Q: What does DFT-HSE06 give for the (001) surface of InBr2 (space group Pnna) (10.3 Å film)?
A: The E_vac − E_VBM is 7.16 eV.

Q: What does DFT-PBEsol give for the (010) facet of Cs2TiF4Cl2 (space group No. 12) (3.4 Å film)?
A: The E_vac − E_VBM is 6.82 eV.